At the HSE06-D3(BJ)//r²SCAN+rVV10 with a CCSD(T) cluster correction level, the etch step (*Ge)2(*GeI)GeI + HF(g) → (*Ge)2(*GeI)GeF + HI(g) (HF replacing I) on (2×1) Ge(100) with I on every dimer atom, one each (1.28 nm² surface cell) (remark: r2SCAN+rVV10 missed its lab check on barriers) shows an activation energy from the adsorbed state of 1.62 eV, a TS energy relative to separated reactants of 1.46 eV and a reverse barrier from the adsorbed products of 1.10 eV.
At the HSE06-D3(BJ)//r²SCAN+rVV10 with a ωB97M-V cluster correction level, the etch step (*O)SiF3 + Cl(g) → *O• + SiClF3(g) (Cl• breaking the last Si-O back bond, from the Si side; once the site has reacted with 2 HF) on SiO₂(101) (α-cristobalite) with 4.9 F nm⁻² (1.63 nm² surface cell) (remark: r2SCAN+rVV10 missed its lab check on barriers; semilocal DFT tends to lower or remove radicals' barriers) shows an activation energy from the adsorbed state of 1.77 eV, a reverse barrier from the adsorbed products of 0.54 eV and an effective barrier including desorption, defined as the largest rise from any state to a later state of 1.77 eV.
At the HSE06-D3(BJ)//r²SCAN+rVV10 with a ωB97M-V cluster correction level, the etch step (*N)2(*NH)SiF + HF(g) → (*N)2SiF2···*NH2 (HF adding across the Si-N back bond (to *NH); biaxially strained by +4%) on (0001) surface of β-Si₃N₄ terminated by NH₂ (6.0 nm⁻²) and NH (6.0 nm⁻²) (1.62 nm² surface cell) (remark: r2SCAN+rVV10 missed its lab check on barriers; a higher saddle may lie on the way) shows an activation energy from the adsorbed state of 1.37 eV.